Simulation summary

At the HSE06-D3(BJ)//r2SCAN+rVV10 with a CCSD(T) cluster correction level, the etch step (*N)2(*NH)Si(OH) + HF(g) + NH3(g) → (*N)(*NH)SiF(OH) + *NH + NH3(g) (HF breaking the Si-N back bond (to *N), with NH3 as the proton's relay) on (0001)-oriented β-Si3N4 covered by OH and NH species at respective areal densities of 6.0 and 6.0 per nm² (1.50 nm² cell) (remark: r2SCAN+rVV10 missed its lab check on barriers; a higher saddle may lie on the way; a proton is already shared or passed in the adsorbed state; the saddle covers only a later part of the step; the surface is metastable, as it has a lower form) shows an activation barrier (from the adsorbed state) of 1.57 eV and an overall barrier (largest rise from any state to a later one, desorption included) of 1.57 eV.
According to harmonic transition-state theory on optB88-vdW//rev-vdW-DF2, the reaction CoCp(CO)2* → CoCp(CO)* + CO* on Co/Si-terminated CoSi(100) precovered with 2.6 N(CH3)2 per nm² (1.56 nm² cell) (remark: the same calculation in rev-vdW-DF2 missed its lab check on clean surfaces' barriers; no saddle, as the path falls straight to the products; may be too fast, as any rise to the separated fragments isn't counted) has a log10 of the reaction probability per collision from the gas (300 °C, if the layer doesn't block it) of 0.0.
According to r2SCAN + dilute-defect thermodynamics, orthorhombic Al6Re (Cmcm) (0.2 at.% excess Re) (remark: this method missed its lab check on diffusion in compounds; a lower path may exist) has an effective activation energy at 300 °C of diffusion by the Re interstitial, formation plus migration (along a) of 2.31 eV.
According to r2SCAN+rVV10, a C atom (in C5MoO5; bonded to O and Mo, and to 3 Ta of the surface; one of 3 alike) of the adsorbed product of the step Mo(CO)6 → Mo(CO)5* + CO* on bare Ta(110) (coverage 0.81 per nm²) (remark: the product may have lower forms) has a bond length C-O of 1.40 Å, a bond length C-Mo of 2.29 Å, a shortest bond length C-Ta (to the surface) of 2.09 Å, a longest bond length C-Ta (to the surface) of 2.34 Å and a height above the adsorbate-free surface's top heavy atom of 1.4 Å.
At the HSE06 ΔSCF on r2SCAN geometries level, a nearest-neighbor Be_Al–Ga_Al pair in aluminium nitride (charge -1, atom: N with 1 Be at 1.82 Å, 2 Al at 1.86 Å and 1 Ga at 1.93 Å, 1.8 Å from the defect) (remark: such values missed their lab check) shows a core-level N 1s binding-energy shift (relative to the perfect crystal) of -0.86 eV.
According to r2SCAN meta-GGA, N interstitial at the Si-core 90° Shockley partial dislocation in cubic carborundum (F-43m) (Burgers vector 1/6⟨112⟩, line along ⟨110⟩, glide plane (111), core structure: glide set, with the double-period reconstruction, one defect per 12.3 Å of line) has a distance from N to its nearest atom (in the bulk, charge +1) of 1.32 Å, a Löwdin charge of N (in the bulk, charge +1) of -0.62 e and a Hirshfeld moment of N (in the bulk, charge +1) of 0.11 μB.
According to r2SCAN+rVV10 on rev-vdW-DF2 geometries, an ordered monolayer of the sulfonic acid C8H18O3S (R-SO3H → RSO3* + H*, R = octyl, H* on a surface anion) on bare SnO2(110) in the rutile structure (remark: this kind of calculation missed its lab check; sensitive to the slab's thickness; at one density or more, not every molecule is bonded to the surface) has a packing density with the lowest energy per molecule (out of 2.33, 3.11 and 4.66) of 2.33 molecules/nm².
At the RPBE ΔSCF on r2SCAN+rVV10 geometries level, a C atom (bonded to O and 2 C; one of 2 alike) of intact adsorbed Ru(acac)3 on bare Mo(110) (coverage 0.65 per nm²) (remark: not checked against measurements; partly dissociated, with a bond stretched by over 18%; at best metastable, as a reacted form is lower; a charge-transfer final state, so the main line may lie higher) shows a core-level C 1s binding-energy shift (relative to C bonded to 4 H in gaseous CH4, after adding the adsorbate-free surface's work function) of -0.56 eV.